vdW-DF-C09 run on ZrRe2 (space group P63/mmc) finished: density of states within about 0.4 eV of the Fermi level = 0.950 states/eV per atom
DFT-PBEsol run on trigonal GdPdCd (space group P31m, no. 157), Pt atom occupying a Pd lattice site (next to 6 Cd and 3 Gd), 1 in 9 finished: density of states within about 0.4 eV of the Fermi level = 1.004 states/eV per atom, spin polarisation near the Fermi level = -30.70 %, net spin moment of the cell = 64.45 μB, largest spin moment on one atom = 7.016 μB
r2SCAN+D3(BJ) run on monoclinic ordered ZrTe₂.₅S₀.₅ (space group Pm, no. 6) finished: density of states within about 0.4 eV of the Fermi level = 0.184 states/eV per atom, energy of mixing from ZrS3 and ZrTe3 in the P21/m structure = 28.30 meV/atom
DFT-PBEsol run on tetragonal ordered Hf₀.₇₅Ti₀.₂₅N (space group P4/mmm, no. 123), neutral N vacancy defect (next to 2 Hf and 4 Ti), 32-atom cell finished: density of states within about 0.4 eV of the Fermi level = 0.346 states/eV per atom
AM05 run on Ni2Mo3O8 (space group P63mc), Fe substituting for Ni (4-fold site), 1 in 4 (remark: doubtful: a label or description may not fit the structure that was computed) finished: density of states within about 0.4 eV of the Fermi level = 0.387 states/eV per atom, spin polarisation near the Fermi level = -58.07 %, net spin moment of the cell = 9.998 μB, largest spin moment on one atom = 3.673 μB
WC run on orthorhombic LaPdNi₄ (space group Cmmm, no. 65), neutral Ni vacancy defect (11-fold site), 36-atom cell finished: density of states within about 0.4 eV of the Fermi level = 1.256 states/eV per atom, spin polarisation near the Fermi level = -29.32 %, net spin moment of the cell = 6.558 μB, largest spin moment on one atom = 0.314 μB
DFT-PBEsol run on cubic AuInSb (space group F-43m, no. 216), neutral In-on-Au antisite, 48-atom cell finished: density of states within about 0.4 eV of the Fermi level = 0.514 states/eV per atom
DFT-r2SCAN run on tetragonal ScHf₂Ga₉ (space group P4/mmm, no. 123) finished: density of states within about 0.4 eV of the Fermi level = 0.323 states/eV per atom
mTASK run on H-phase Ti₂AlC, Ir atom occupying an Al lattice site, 1 in 8 finished: density of states within about 0.4 eV of the Fermi level = 0.434 states/eV per atom
DFT (LDA) run on RuCu3S4 (space group I-42m) finished: density of states within about 0.4 eV of the Fermi level = 0.480 states/eV per atom
DFT-HSE06 run on monoclinic Ta₅WC₆ (space group C2/m, no. 12), Ge atom occupying a C lattice site (next to 4 Ta and 2 W), 1 in 18 finished: density of states within about 0.4 eV of the Fermi level = 0.288 states/eV per atom
r2SCAN+rVV10 run on Ti2MoGa2 (space group P4/mbm) finished: density of states within about 0.4 eV of the Fermi level = 0.631 states/eV per atom